Simulation summary

Calculations on Ta15BiGa8C8 [P3m1] with hybrid DFT (HSE06) yield an electronic DOS in a window of about ±0.4 eV centered on the Fermi energy of 0.280 states/eV per atom.